1. Sc5Te2 in Cmcm, neutral Te interstitial, 28-atom cell: DFT-PBEsol density of states within about 0.4 eV of the Fermi level 0.942 states/eV per atom
2. RbAgI2 in I-4m2, (100) surface, 6.7 Å film: DFT-HSE06 (remark: doubtful: the cell's symmetry or starting geometry may have kept it from a lower structure) calculated band gap 2.88 eV
3. B2 MnPd in Pm-3m, #221, lithium on the palladium site (LiPd), substituted fraction x = 1/16: DFT-PBEsol lattice constant a 3.049 Å, mean distance from the doped site to its 8 nearest neighbours 2.636 Å, change in volume per atom -0.136 %
4. Sc8Bi3AsTe4 in R-3m, #166, neutral antisite bismuth on the tellurium sublattice (BiTe) (site 2 of 2), 32-atom host supercell, chemical potentials taken from the elemental phases: r²SCAN+SOC (remark: doubtful: it includes the strain energy of another functional's geometry) formation energy 0.95 eV